Computed values

r2SCAN meta-GGA gives monoclinic BiInS (bismuth indium sulfide) (C2/m, monoclinic) a r2SCAN gap without SOC of 0.77 eV.
r2SCAN+U gives monoclinic Cs<sub>2</sub>Cu<sub>3</sub>FeF<sub>12</sub> (cesium copper iron fluoride) (C2/m, monoclinic) a net spin moment of 0.17 μB per atom.
r2SCAN meta-GGA predicts that the 193Ir nuclear gamma resonance (NGR) spectrum of tetragonal intermetallic LaScIr (P4/nmm, tetragonal) has an Ir Mössbauer isomer shift with respect to iridium metal of 2.49 mm/s.
r2SCAN+rVV10 gives monoclinic C<sub>4</sub>H<sub>2</sub>OS<sub>4</sub> (P2<sub>1</sub>/c, monoclinic) a distance between the nearest carbon and hydrogen atoms of 1.09 Å, a distance between the nearest carbon and oxygen atoms of 1.21 Å, a shortest C–C distance of 1.35 Å and a distance between the nearest carbon and sulfur atoms of 1.73 Å.
r2SCAN meta-GGA gives monoclinic intermetallic La<sub>3</sub>Pd<sub>2</sub>Zn<sub>4</sub> (C2/m, monoclinic) an elastic stiffness C46 of -0.5 GPa.
r2SCAN+U+rVV10 gives MnIn2Cl4 (Pbam) a separation of the two highest valence bands in the VBM spin channel of 0.54 eV.
r2SCAN meta-GGA predicts that triclinic BaCa<sub>2</sub>ZnF<sub>8</sub> (barium calcium zinc fluoride) (P-1, triclinic) has an absolute value of the nuclear quadrupole coupling constant of calcium of 2.26 MHz, a highest ν<sub>NQR</sub>(Ca) of 0.485 MHz, a principal component of the electric field gradient at the zinc site of 11.6 ×10²¹ V/m², an EFG asymmetry (Zn) of 0.47, an absolute value of the nuclear quadrupole coupling constant of zinc of 34.3 MHz and a highest ν<sub>NQR</sub>(Zn) of 9.90 MHz.
r2SCAN meta-GGA gives rhombohedral Mg<sub>2</sub>Pd<sub>4</sub>InSb (magnesium palladium indium antimonide) (R-3m, rhombohedral) a plasma energy of 6.18 eV, a root mean square (RMS) electron velocity on the Fermi surface of 8.59 ×10⁵ m/s, an electrical resistivity times electron MFP of 11.6 ×10⁻¹⁶ Ω m², a lowest plasma frequency ω<sub>p</sub> of 5.80 eV, a largest principal value of ω<sub>p</sub> of 6.37 eV and a ρλ along the most favorable axis of 10.9 ×10⁻¹⁶ Ω m².
r2SCAN meta-GGA predicts that triclinic Ag<sub>10</sub>Ge<sub>4</sub>O<sub>13</sub> (P-1, triclinic) has an effective mass m<sub>n</sub>* for electrons 7° away from [011] of 0.38 m_0, an effective mass m<sub>n</sub>* for electrons 22° away from [101] of 0.41 m_0 and an effective mass m<sub>n</sub>* for electrons 4° away from [110] of 0.48 m_0.
r2SCAN with spin–orbit coupling gives triclinic CaMn<sub>2</sub>O<sub>4</sub> (calcium manganese oxide) (P-1, triclinic) a magneto-crystalline anisotropy energy density K<sub>MCA</sub> of 1.90 MJ/m³ and a magnetic anisotropy ΔE of 0.52 meV per magnetic atom.
r2SCAN meta-GGA predicts that tetragonal intermetallic La<sub>2</sub>CuAu<sub>4</sub>Al<sub>3</sub> (P-4m2, tetragonal) has a distance between the nearest gold and aluminum atoms of 2.52 Å, a distance between the nearest copper and gold atoms of 2.59 Å and a distance between the nearest lanthanum and copper atoms of 3.34 Å.
r2SCAN meta-GGA gives Zr5Al2Te2 (Cmce) an absorptive part ε<sub>2</sub> of the interband dielectric function averaged from 800 to 2500 nm of 35.